DFT results

* ordered Hf₀.₅Zr₀.₅O₂ (space group Pc, No. 7), yttrium-for-zirconium substitution complexed with a carbon-for-oxygen substitution (Y_Zr–C_O), polar orthorhombic phase, Hf and Zr in alternate (001) planes, charge +2, at a 4-fold site of O, C1 symmetry, local vibrational mode: the highest of 2: r²SCAN (remark: its lab check passed, but had no case like this) change in harmonic wavenumber when the defect's carbon-12 atom is replaced by carbon-13 -24.5 cm⁻¹
* rhodium interstitial in amorphous TiSi₂O₆, charge state 0, ground-state site in each structural model, averaged over models: r²SCAN (remark: a learned potential made the glass) Bader effective charge of Rh, positive for electron loss 0.34 e, net spin magnetization 1 μB
* interstitial H near the interface of Al2SiO5 on GaN(0001), 2.8 Å into the amorphous Al2SiO5 from interface 2, the N face, (000-1), of GaN against Al2SiO5, bonded to 1 O at charge +1, bonded to 1 Al at charge -1: HSE06 (remark: one site in one model; shallow levels aren't counted; its depth differs with its charge) equilibrium charge state with E_F = E_VBM of GaN 1 e, favored charge state under n-type-limit conditions, E_F = E_C of GaN -1 e
* amorphous In-Ga-Zn oxide (In:Ga:Zn = 1:3:2), O atom (bonded to 2 In, 1 Ga and 1 Zn; to 1 In, 1 Ga and 1 Zn without the defect; 2.66 Å from the defect) at an O vacancy with one H 2.5 Å away (charge -1; as H on metal; the missing O was bonded to 2 In, 1 Ga and 1 Zn; the metals nearest to the vacant site are In at 1.8 Å, In at 1.9 Å, Ga at 2.3 Å, Zn at 2.5 Å and Zn at 3.7 Å): HSE06 on r²SCAN geometries (remark: such values missed their lab check; a learned potential made the glass; metals trap two of the electrons, and in HSE06 such forms are almost never as stable as charge +1) ¹⁷O quadrupole coupling C_Q (eQV_zz/h) -2.85 MHz
* ZnS(110) (B3 structure) with a partially dissociated H₂S layer (1:1 with surface Zn, one-third present as SH + H), band of the S-H stretch of hydrogen-bonded SH2 bonded to Zn (one mode per cell) at the reacting site before the step S-H* + SiMe3(NMe2) → S-SiMe3* + HNMe2, 1.2 nm² per periodic cell: r²SCAN+rVV10 vibrational frequency in the harmonic approximation 2242 cm⁻¹, harmonic vibrational frequency upon H-to-D isotopic substitution 1612 cm⁻¹
* amorphous In-Ga-Zn oxide (In:Ga:Zn = 2:1:3), O atom (bonded to 1 In and 2 Zn; 2.86 Å from the defect) at an O vacancy (charge 0; the missing O was bonded to 1 In, 1 Ga and 2 Zn; nearest metals Zn at 1.6 Å, Zn at 1.6 Å, In at 2.0 Å, Ga at 2.3 Å and Zn at 3.3 Å): HSE06 on r²SCAN geometries (remark: such values missed their lab check; a learned potential made the glass) ¹⁷O quadrupole coupling C_Q (eQV_zz/h) 4.37 MHz
* dititanium nitride (space group P4₂/mnm, No. 136), indium-for-nitrogen substitution (In_N): RPBE on r²SCAN geometries (remark: not checked against measurements) defect formation energy of dissolved In, chemical potentials set by bulk In and N₂ 9.39 eV
* N₂H₄* → NH₂NH* + H* step on the (101̄5) facet of Ru precovered with 1.2 DMBD per nm², 1.69 nm² cell, dmbd: 2,3-dimethylbutadiene: RPBE//rev-vdW-DF2 energy barrier for the surface reaction from the adsorbed initial state 0.74 eV, activation barrier for the back reaction starting from separately adsorbed products 1.17 eV